Simulation summary

## low-density a-InGaZnO4 (ρ = 5.24 g/cm³), In atom (bonded to 6 O; to 5 O without the defect; 2.72 Å from the defect) at interstitial H (charge +1; as a hydroxyl; nearest metals Zn at 2.4 Å, Zn at 2.4 Å, In at 2.7 Å, In at 2.7 Å and In at 2.7 Å)
LAK on r2SCAN geometries results
remark: such values missed their lab check, which had only other elements; a learned potential made the glass
quadrupole coupling constant C_Q of ¹¹⁵In: 189 MHz

## In2O3 in the amorphous phase, In atom (bonded to 5 O at 2.04 to 2.22 Å) (the lower in coupling of 2 such), quenched sample no. 1, free of defects
LAK on r2SCAN geometries results
remark: such values missed their lab check, which had only other elements; a learned potential made the glass; the sign means little, as η is near 1
quadrupole coupling constant C_Q of ¹¹⁵In: -216 MHz

## non-crystalline In–Ga–Zn oxide with [In]:[Ga]:[Zn] = 10:1:1, In atom (bonded to 6 O at 2.10 to 2.59 Å), quenched sample no. 2, free of defects
DFT-r2SCAN results
remark: such values missed their lab check, which had only other elements; a learned potential made the glass
quadrupole coupling constant C_Q of ¹¹⁵In: -244 MHz
EFG asymmetry parameter η: 0.30

## amorphous oxide of In and Zn in the atomic ratio 1:3, In atom (bonded to 5 O at 2.12 to 2.29 Å), quenched sample no. 2, free of defects
r2SCAN with semicore states results
remark: such values missed their lab check, which had only other elements; a learned potential made the glass
quadrupole coupling constant C_Q of ¹¹⁵In: 301 MHz

## non-crystalline In–Ga–Zn oxide with [In]:[Ga]:[Zn] = 3:1:2, In atom (bonded to 5 O at 2.10 to 2.13 Å), quenched sample no. 4, free of defects
HSE06 on r2SCAN geometries results
remark: such values missed their lab check, which had only other elements; a learned potential made the glass
quadrupole coupling constant C_Q of ¹¹⁵In: 327 MHz

## non-crystalline In–Ga–Zn oxide with [In]:[Ga]:[Zn] = 4:2:3, In atom (bonded to 6 O; 2.52 Å from the defect) at an O vacancy holding one H (charge -1; as H on metal; the missing O was bonded to 2 In and 2 Ga; nearest metals In at 1.5 Å, Zn at 1.7 Å, In at 2.3 Å, Ga at 2.8 Å and Ga at 3.7 Å)
DFT-r2SCAN results
remark: such values missed their lab check, which had only other elements; a learned potential made the glass; metals trap two of the electrons, and in HSE06 such forms are almost never as stable as charge +1
quadrupole coupling constant C_Q of ¹¹⁵In: -139 MHz
EFG asymmetry parameter η: 0.39

## amorphous In-Ga-Zn oxide (In:Ga:Zn = 3:1:1), In atom (bonded to 6 O; 3.94 Å from the defect) at interstitial H (charge -1; as a hydroxyl; nearest metals Ga at 2.4 Å, Zn at 2.7 Å, Ga at 2.8 Å, Zn at 2.8 Å and Zn at 3.0 Å)
LAK on r2SCAN geometries results
remark: such values missed their lab check, which had only other elements; a learned potential made the glass; it may ionize in a larger cell; metals trap two of the electrons, and in HSE06 such forms are almost never as stable as charge +1; includes a lasting rearrangement of the glass
quadrupole coupling constant C_Q of ¹¹⁵In: 122 MHz

## non-crystalline In–Ga–Zn oxide with [In]:[Ga]:[Zn] = 5:1:3, In atom (bonded to 6 O; to 5 O without the defect; 3.82 Å from the defect) at interstitial H (charge -1; as H on metal; nearest metals In at 1.9 Å, In at 2.1 Å, Ga at 2.2 Å, Zn at 3.0 Å and Zn at 3.1 Å)
DFT-r2SCAN results
remark: such values missed their lab check, which had only other elements; a learned potential made the glass; usually not the lowest form at this charge
quadrupole coupling constant C_Q of ¹¹⁵In: -172 MHz
EFG asymmetry parameter η: 0.62